Calculated properties

We ran rev-vdW-DF2//r²SCAN+rVV10 on the reaction Hf(acac)* + F* + Sn(acac)2(g) → Hf(acac)2* + SnF(acac)(g) at a top Hf atom (originally bonded to already come out onto the surface, 6.3 Å from its site, and has 6 F) on fluorinated monoclinic HfO2(-111), with 18.3 F per nm² (in a rebuilt form of the surface, 1.31 nm² cell) (remark: not checked against measurements; the surface has many rebuilt forms, and lower ones may exist; the surface is metastable, as it has a lower form) and found that its reaction energy of the ligand's uptake is -0.86 eV.
When the reaction Hf(HCOO)3* + F* + HCOOH(g) → Hf(HCOO)4* + HF(g) at a top Hf atom (originally bonded to 5 F and 1 O) on amorphous HfO2 with 6.7×10¹⁴ F atoms/cm² (surface unit cell of 1.19 nm²) is calculated with rev-vdW-DF2//r²SCAN+rVV10 (remark: not checked against measurements; a state may be metastable; one patch of a glass that a learned potential made; the surface is metastable, as it has a lower form), the reaction energy of the ligand's uptake is 0.27 eV.
When the reaction Al* + F* + Hacac(g) → Al(acac)* + HF(g) at a top Al atom (originally bonded to 2 O and 2 F) on amorphous Al2O3 with 7.2×10¹⁴ F atoms/cm² (surface unit cell of 1.11 nm²) is calculated with r²SCAN+rVV10 (remark: not checked against measurements; one patch of a glass that a learned potential made; the surface is metastable, as it has a lower form), the reaction energy of the ligand's uptake is -0.71 eV.
We ran rev-vdW-DF2//r²SCAN+rVV10 on the reaction Zr* + CH3CN(g) → Zr(CH3CN)* at a top Zr atom (originally bonded to 6 F) on beta-ZrF4 (100) (surface unit cell of 1.54 nm²) (remark: not checked against measurements) and found that its reaction energy of the ligand's uptake is -1.36 eV.
We ran r²SCAN+rVV10 on the reaction Hf* + NH3(g) → Hf(NH3)* at the added Hf atom (originally bonded to 6 F) on HfF4(100) + 1 HfF4 unit (surface unit cell of 1.52 nm²) (remark: not checked against measurements) and found that its reaction energy of the ligand's uptake is -1.75 eV.
We ran RPBE//r²SCAN+rVV10 on the reaction HfH* + F* + SiH4(g) → HfH2* + SiH3F(g) at a top Hf atom (originally bonded to 6 F) on (100) HfF4 (surface unit cell of 1.52 nm²) (remark: not checked against measurements) and found that its reaction energy of the ligand's uptake is 0.90 eV.
We ran r²SCAN+rVV10 on the reaction Al* + F* + Al(CH3)3(g) → Al(CH3)* + AlF(CH3)2(g) at a top Al atom (originally bonded to 5 F) on α-AlF3(01-12) at its fivefold site (1.92 nm² cell) (remark: not checked against measurements; a state may be metastable) and found that its reaction energy of the ligand's uptake is 0.73 eV.
When the reaction Zn(C2H5)* + F* + C2H6(g) → Zn(C2H5)2* + HF(g) at a top Zn atom (originally bonded to 4 F and 1 O) on fluorinated wurtzite ZnO(10-10), with 11.9 F per nm² (1.34 nm² cell) is calculated with r²SCAN+rVV10 (remark: not checked against measurements; a state may be metastable; the surface is metastable, as it has a lower form), the reaction energy of the ligand's uptake is 1.78 eV.
When the reaction AlCl* + F* + SiCl4(g) → AlCl2* + SiFCl3(g) at a top Al atom (originally bonded to 3 N and 3 F) on AlN(0001), with three F for every four top Al atoms (1.33 nm² cell) is calculated with r²SCAN+rVV10 (remark: not checked against measurements; the polar slab has an unscreened field), the reaction energy of the ligand's uptake is -0.60 eV.
We ran r²SCAN+rVV10 on the reaction Zn* + F* + Sn(acac)2(g) → Zn(acac)* + SnF(acac)(g) at a top Zn atom (originally bonded to 5 F) on (110) ZnF2 (surface unit cell of 1.65 nm²) (remark: not checked against measurements) and found that its reaction energy of the ligand's uptake is -0.67 eV.